Calculated properties

amorphous InGaZnO₄ with a low mass density of 4.75 g cm⁻³, O atom (bonded to 2 In and 1 Zn; 2.53 Å from the defect) at an O vacancy holding two H (charge 0; as two H on metals; the missing O was bonded to 2 In, 1 Ga and 1 Zn; nearest metals Zn at 2.0 Å, Ga at 2.4 Å, In at 2.5 Å, In at 2.5 Å and Ga at 3.3 Å) by HSE06 on r²SCAN geometries (remark: such values missed their lab check; a learned potential made the glass) => C_Q(¹⁷O) 5.55 MHz